We ran PET-OMAD-S (machine-learned potential) on Ga2Al2SnO8 (C2/m) and found that its volume is 11.0 Å³/atom.